ZrGeSi [Cmcm, No. 63] / DFT-r2SCAN / enthalpy of formation -0.64 eV/atom
La₂SbBr₂ [P-3m1, No. 164] / r2SCAN+rVV10 / largest principal value of the plasma frequency tensor 3.36 eV / mean plasma frequency ωp,∥ parallel to the layers 3.36 eV